- Si, (Sb_Si–Sb_Si) defect complex, total spin moment of 0 μB in the +2 charge state and 1 μB in the +1 charge state: HSE (remark: the pair isn't bound at some charges; depends on the cell's size) mass-weighted displacement ΔQ between the charge states (+2/+1) 0.39 amu^½ Å, largest displacement of an atom between the charge states (+2/+1) 0.02 Å
- amorphous In-Zn mixed oxide with a molar In-to-Zn ratio of 1:1, O atom (bonded to 3 In at 2.07 to 2.14 Å), defect-free, melt-quenched sample 6: r2SCAN with semicore states (remark: such values missed their lab check; a learned potential made the glass) quadrupole coupling C_Q of ¹⁷O 5.09 MHz
- alpha-Al2O3, (Si_Al–Y_Al) defect complex, charge 0, spin 1/2, about C3 symmetry, nucleus: Al with 6 O at 1.83 to 2.01 Å, 3.39 Å from the atom with the most spin, mean of 3 alike: PBEsol on HSE06 geometries (remark: this charge is never the stable one) quadrupole coupling eQVzz/h of ²⁷Al 3.14 MHz, net spin on the atom (in its Voronoi cell) 0.003 electrons
- reaction Ti(CH3)2Cp2* → Ti(cyclo[CCHCHCHCH])(CH3)2(Cp)* + H* on Si-terminated C54-TiSi2(111) precovered with 13.2 H per nm², 1.82 nm² surface supercell: RPBE//rev-vdW-DF2 (remark: the layer has a lower arrangement that the search missed; the surface itself rearranges; counts from the reactant's rearranged layer; the top may be too high, as its layer is in a higher form than the reactant's; the search may have missed a lower arrangement of the layer; may include a further rebuilding of the surface) energy of the transition state relative to the gas-phase reactant 2.50 eV, energy of the transition state less that on the clean surface, both relative to the gas 0.55 eV